DFT results

YScAsTe in R3m, (11-20) surface, 10.0 Å film; r2SCAN+D3(BJ)-ATM; computed energy gap: 0.0 eV
Si₅CGe₄ in I-4; mBJ; computed energy gap: 1.2 eV